Task: estimate the r²SCAN+rVV10 result for Sc3S (space group Cmcm).
Answer: Wulff shape elongation 1.17, flatness of the Wulff construction 1.09, surface area fraction of the dominant form on the equilibrium crystal shape 20 %, weighted surface energy of the Wulff shape 1.336 J/m^2, formation energy at a particle size of 5 nm -0.810 eV atom⁻¹ and degree of sphericity of the equilibrium crystal habit 0.95

Task: estimate the DFT (r2SCAN) result for CoDy2Si2 (space group C2/m).
Answer: Wulff shape elongation 1.24, flatness of the Wulff construction 1.184, surface area fraction of the dominant form on the equilibrium crystal shape 31 %, weighted surface energy of the Wulff shape 1.34 J/m^2 and formation energy at a particle size of 5 nm -0.569 eV atom⁻¹

Task: estimate the DFT (r2SCAN) result for Zr6ScN8 (space group Fm-3m).
Answer: Wulff shape elongation 1, flatness of the Wulff construction 1, weighted surface energy of the Wulff shape 1.49 J/m^2 and formation energy at a particle size of 5 nm -1.728 eV atom⁻¹

Q: What does DFT (r2SCAN) give for FeCo3B4 (space group Pm)?
A: The Wulff shape elongation is 1.09, the flatness of the Wulff construction is 1.11, the surface area fraction of the dominant form on the equilibrium crystal shape is 34 %, the weighted surface energy of the Wulff shape is 2.51 J/m^2, the formation energy at a particle size of 5 nm is -0.099 eV atom⁻¹ and the degree of sphericity of the equilibrium crystal habit is 0.92.